## (100) monoclinic Sc4TiO4Se4 surface (space group C2/m), 6.6 Å thick layer
r2SCAN results
work function: 3.74 eV

## (11-20) hexagonal TaAl surface (space group P6_3/mmc), 8.7 Å thick layer
HISS results
work function: 3.62 eV

## (001) orthorhombic TaNbGe surface (space group Pnma), 4.2 Å thick layer
r2SCAN+SOC results
work function: 4.47 eV

## (100) orthorhombic Ti2RuCoSi2 surface (space group Pmn2_1), 3.8 Å thick layer
r2SCAN results
work function: 4.06 eV